Ga3SiCN3 (Pmn21) / r2SCAN, for one domain at 0 K / magnitude of the longitudinal piezoelectric coefficient d33 along c: 1.7 pC/N
orthorhombic MgGeN2 (Pna21) / r2SCAN, for one domain at 0 K / magnitude of the longitudinal piezoelectric coefficient d33 along c: 6.1 pC/N
Ca4MnTe5 (I-4) / r2SCAN+rVV10, for one domain at 0 K / magnitude of the longitudinal piezoelectric coefficient d33 along c: 0.0 pC/N
chalcopyrite ZnSiAs2 / r2SCAN, for one domain at 0 K / magnitude of the longitudinal piezoelectric coefficient d33 along c: 0.0 pC/N
Cd2MnTe3 (P3m1) / r2SCAN+rVV10, for one domain at 0 K / magnitude of the longitudinal piezoelectric coefficient d33 along c: 3.1 pC/N
Cu3PS4 (Pmn21) / PBEsol, for one domain at 0 K / magnitude of the longitudinal piezoelectric coefficient d33 along c: 1.6 pC/N
brownmillerite-type Sr2Fe2O5 (Ima2) / r2SCAN+U+rVV10, for one domain at 0 K / magnitude of the longitudinal piezoelectric coefficient d33 along c: 3.8 pC/N
NiMnO2(OH) (Cmc21) / r2SCAN, for one domain at 0 K / magnitude of the longitudinal piezoelectric coefficient d33 along c: 2.8 pC/N
CaNd2ZrN4 (Fmm2) / r2SCAN, for one domain at 0 K / magnitude of the longitudinal piezoelectric coefficient d33 along c: 10.4 pC/N
Ca3Mo2O7 (Cmc21) / r2SCAN, for one domain at 0 K / magnitude of the longitudinal piezoelectric coefficient d33 along c: 5.0 pC/N
GeO2 (I-43m) / r2SCAN, for one domain at 0 K / magnitude of the longitudinal piezoelectric coefficient d33 along c: 0.0 pC/N
Gd3FeO6 (Cmc21) / r2SCAN, for one domain at 0 K / magnitude of the longitudinal piezoelectric coefficient d33 along c: 1.3 pC/N